Computed values

We ran r²SCAN+rVV10 on In-site Zn in free-standing InSe single layer (remark: not checked against measurements) and found that its formation energy when neutral (from hcp Zn and solid In) is 0.93 eV. We ran HSE on interstitial Ni inside the layer of free-standing monolayer GaSe (remark: a hybrid suits the metal reservoir poorly; not checked against measurements) and found that its formation energy of the neutral defect relative to bulk fcc Ni is 0.75 eV. When substitutional Nb at the Mo site in a freestanding 2H-MoS2 monolayer under a compressive biaxial strain of 2% is calculated with rev-vdW-DF2 (remark: not checked against measurements), the neutral formation energy from bcc Nb and bcc Mo is -0.07 eV. When substitutional Ga on the W site in freestanding 2H-WSe2 monolayer is calculated with rev-vdW-DF2 (remark: a lower bound, as the guest's own compounds aren't counted; not checked against measurements), the E_form (neutral, W-rich, solid Ga reservoir) is 3.71 eV and the E_form (neutral, Se-rich, solid Ga reservoir) is 2.23 eV. We ran HSE on an adatom of Se on the Se face on free-standing monolayer MoSSe (Janus 2H) (remark: not checked against measurements) and found that its E_f(q = 0), referenced to bulk Se is 1.34 eV. We ran r²SCAN+rVV10 on a vacancy of As beside a vacancy of As in free-standing monolayer arsenene (buckled honeycomb) (remark: depends on the cell's size; not checked against measurements) and found that its E_f(q = 0), referenced to bulk As is 2.35 eV and its formation energy when neutral (with As from the monolayer itself) is 2.54 eV. When P on S's site in free-standing monolayer 2H-WS2 is calculated with rev-vdW-DF2 (remark: not checked against measurements), the formation energy when neutral (from black P and α-S) is 2.08 eV. When freestanding 1T-PtSe2 monolayer with one Bi adatom is calculated with r²SCAN+rVV10 (remark: depends on the cell's size; not checked against measurements), the E_f(q = 0), referenced to bulk Bi is 1.58 eV.